formula, space group, system, theory, result
N5 Nb5 Ta1 Zr2, Pmm2, "neutral nitrogen vacancy (V_N) (site 4 of 5), 26-atom cell", r²SCAN, N(E) within ~0.4 eV of EF 0.572 states/eV per atom
As1 Se5 Ti1 Tl1, P-1, -, AM05, average electron effective mass 0.71 m_e